Simulation summary

When an ordered monolayer of the phosphonic acid C12H11O3P (R-PO(OH)2 → RPO3H* + ½ H2, R = biphenyl-4-yl) on clean Ni(111) (molecular coverage 3.21 nm⁻², 1 per periodic cell) is calculated with r²SCAN+rVV10 on rev-vdW-DF2 geometries (remark: not checked against measurements; uncertain by about 0.2 μB), the ΔM_spin of the FM slab upon adsorption is 0.1 μB per molecule.